First-principles data

With HSE06-D3(BJ)//r2SCAN+rVV10, we obtain for a neutral In atom on Al's site in clean AlAs(001)-c(4×4)β (1.28 nm² cell) (remark: r2SCAN+rVV10 missed its lab check) a segregation energy from the ninth atomic layer to the third atomic layer (negative if favourable) of -0.22 eV, a segregation energy from the ninth atomic layer to the fifth atomic layer (negative if favourable) of -0.04 eV and a segregation energy from the ninth atomic layer to the seventh atomic layer (negative if favourable) of -0.05 eV. With HSE06-D3(BJ)//r2SCAN+rVV10, we obtain for a neutral Mg atom on Ga's site in clean GaAs(001)-c(4×4)β (1.28 nm² cell) (remark: r2SCAN+rVV10 missed its lab check; may include the trapping of the dopant's carrier) a segregation energy from the ninth atomic layer to the third atomic layer (negative if favourable) of -0.70 eV. With RPBE//r2SCAN+rVV10, we obtain for a neutral Si atom on Al's site in clean AlAs(001)-c(4×4)β (1.28 nm² cell) (remark: r2SCAN+rVV10 missed its lab check) a segregation energy from the ninth atomic layer to the third atomic layer (negative if favourable) of -0.97 eV, a segregation energy from the ninth atomic layer to the fifth atomic layer (negative if favourable) of -0.44 eV and a segregation energy from the ninth atomic layer to the seventh atomic layer (negative if favourable) of -0.24 eV.